According to HSE06, La2FeScO6 (space group P4/mmm) (at 20 GPa) has a largest spin moment on one atom of 1.833 μB.
At the PBE level, L12 Ti3Au (remark: doubtful) shows a mean Fermi velocity of 1.590 10⁵ m/s.
According to MACE-MPA-0+D3(BJ) (machine-learned potential), InAlO3 (space group C2/m) has a volume of 11 Å³/atom.
According to PBEsol, germanium telluride (space group P63/mmc) has a density of states at the Fermi level of 0.142 states/eV per atom.
At the rVV10 level, CdZnO2 (space group P4mm) shows a density of 6.172 g/cm³, a mean distance to the nearest neighbour of 2.131 Å, a lattice constant a of 4.091 Å, a lattice constant c of 10.12 Å and a mean distance from the Zn site to its 4 nearest neighbours of 2.085 Å.
According to PET-OMat-S (machine-learned potential), Al1 N3 Sc2 (space group Immm) (remark: without LO-TO splitting) has a highest zone-center phonon frequency of 613 cm-1.
At the PBEsol level, Ag1 H2 Na1 O2 (space group P21212) (+3% uniaxial deformation along [100]) shows a lattice constant a of 6.586 Å, a lattice constant b of 6.670 Å, a lattice constant c of 2.939 Å, a density of 4.240 g/cm³, a mean distance to the nearest neighbour of 1.391 Å and a shortest distance from Na to its first shell of neighbours of 2.304 Å.
According to r2SCAN, GeSi3 (space group P2/m) (+2.4% biaxial strain in the (001) plane) has a volume of 21 Å³/atom.
At the PBEsol level, MgHfY2 (space group Pmm2) (at 8 GPa) shows a density of states within about 0.2 eV of the Fermi level of 1.196 states/eV per atom.
At the r2SCAN level, TiMoN2 (space group P-6m2) shows a volume of 10 Å³/atom.
According to LDA, hexagonal Mg2Ni (+2.4% (11-20) biaxial strain) has a calculated band gap of 0.0 eV.
According to RPBE, Cr2 O6 Rb1 Y1 (space group P4/mmm) (-1.2% uniaxial deformation along [100]) has a net magnetic moment of 0.4 μB/atom.